With HISS+SOC, we obtain for Zn4Rh2ScLa5 (I4mm) (remark: doubtful: the cell and its end members may not have kept one structure) an E_mix (ref. Sc3RhZn2 and La3RhZn2, both P4/mmm) of 41.48 meV per atom.